DFT results

Within LAK, Ta$_2$Se$_8$I (I422) (geometry optimized at the r²SCAN level) (remark: without dispersion, so weakly bound layers or chains may lie too far apart) is found to have an areal ballistic conductance for transport normal to the (001) plane of 0.126 ×10¹⁵ S/m², an areal ballistic conductance for transport normal to the (100) plane of 0.0101 ×10¹⁵ S/m², an areal ballistic conductance for transport normal to the (110) plane of 0.0113 ×10¹⁵ S/m², an areal ballistic conductance for transport normal to the (101) plane of 0.0756 ×10¹⁵ S/m² and an areal ballistic conductance for transport normal to the (111) plane of 0.0591 ×10¹⁵ S/m².

Within r²SCAN with spin–orbit coupling, Hf2Be17 (R-3m) (r2SCAN structure) is found to have an areal ballistic conductance for transport normal to the (0001) plane of 0.393 ×10¹⁵ S/m², an areal ballistic conductance for transport normal to the (10$\bar{1}$0) plane of 0.410 ×10¹⁵ S/m², an areal ballistic conductance for transport normal to the (11$\bar{2}$0) plane of 0.401 ×10¹⁵ S/m² and an areal ballistic conductance for transport normal to the (10$\bar{1}$1) plane of 0.407 ×10¹⁵ S/m².

Within r²SCAN with spin–orbit coupling, LuPtGa (Pnma) (r2SCAN structure, axes b < a < c) is found to have an areal ballistic conductance for transport normal to the (111) plane of 0.499 ×10¹⁵ S/m².

YPdGa$_2$ (Cmcm) (at the r2SCAN equilibrium geometry, lattice constants ordered a < c < b) was studied in HSE06, where its areal ballistic conductance for transport normal to the (001) plane equals 0.455 ×10¹⁵ S/m², its areal ballistic conductance for transport normal to the (100) plane equals 0.501 ×10¹⁵ S/m², its areal ballistic conductance for transport normal to the (010) plane equals 0.430 ×10¹⁵ S/m², its areal ballistic conductance for transport normal to the (110) plane equals 0.489 ×10¹⁵ S/m², its areal ballistic conductance for transport normal to the (101) plane equals 0.499 ×10¹⁵ S/m² and its areal ballistic conductance for transport normal to the (011) plane equals 0.477 ×10¹⁵ S/m².